Calculated properties

| compound | system | method | remark | result |
|---|---|---|---|---|
| cation-deficient wurtzite ZnO with 6.25% of cation sites vacant to compensate La on 12.5% of cation sites | σ = 0, single SQS configuration, Zn39La6O48 | DFT (LDA) | not checked against measurements | a-axis lattice parameter 3.248 Å; c-axis lattice parameter 5.212 Å |
| TiO2 in the anatase structure with Ti-site substitution of 1 Si per 8 f.u. | (101) film, 0% epitaxial strain, P-42m phase, ideal anatase axes | DFT-PBEsol | not checked against measurements | cell length a 3.728 Å; b lattice parameter 3.728 Å; c-axis lattice constant 9.486 Å; V_cell/Z 32.97 Å³ |
| layered hexagonal (held flat) AlN with Sc on 50% of the cation sites | stress-free, one quasi-random Al24Sc24N48 cell | r2SCAN+rVV10 | - | a-axis lattice parameter 3.498 Å; c-axis lattice parameter 4.344 Å |
| zinc blende Zn0.67Mg0.33O with uncompensated vacancies on 6.25% of the O sites | σ = 0, single SQS configuration, Zn32Mg16O45 | DFT-PBEsol | not checked against measurements | a-axis lattice parameter 4.510 Å |